Calculated properties

formula  case  theory  remark  TS energy shift, covered minus clean surface, gas-referenced [eV]
reaction HCOOH* → HCO* + OH* on Ru(0001) precovered with 1.3 dmpd per nm²  1.59 nm² cell, dmpd: 2,4-dimethylpentadienyl  RPBE//rev-vdW-DF2  the clean surface's cell may differ in width  0.11
adsorbed N2O → adsorbed NO + adsorbed N on Rh(111) bearing 2.5 Me-amd ligands per nm²  1.57 nm² cell, Me-amd: N,N'-dimethylacetamidinate  r²SCAN+rVV10//rev-vdW-DF2  the same calculation in rev-vdW-DF2 missed its lab check on clean surfaces' barriers; the slab's lower magnetic state isn't used; the clean surface's cell may differ in width  -0.24